Calculated properties

C-doped monoclinic Hf₀.₅Zr₀.₅O₂ (P21/c) with 6.25% of cation sites substituted, relaxed lattice parameters and positions (zero stress), one Hf₁₅Zr₁₅C₂O₆₄ SQS, no configurational averaging | r2SCAN meta-GGA (remark: not checked against measurements) | shortest axis of the pseudocubic unit cell: 5.162 Å | intermediate pseudocubic lattice constant: 5.167 Å | longest pseudocubic axis: 5.326 Å
a shorted capacitor of tetragonal (P4mm) BaTiO3 (001) between VN(001) electrodes, 17 cation planes thick, ending in BaO, rock-salt VN strained to fit the film, abrupt single-domain model | PBEsol on r2SCAN+rVV10 geometries (remark: not checked against measurements; carriers spilled into the film in r2SCAN+rVV10, so barriers and fields reflect a pinned band edge, not the interface) | Ez in the film (+z along the out-of-plane polarization): 1.5 MV/cm